1. tetragonal Ba4HfO12Pb2Sn (I4/mmm): MACE-MPA-0+D3(BJ) (machine-learned potential) (remark: doubtful: the cell and its end members may not have kept one structure) energy of mixing from Ba2HfPbO6 and Ba2SnPbO6 in the P4/mmm structure -6.013 meV/atom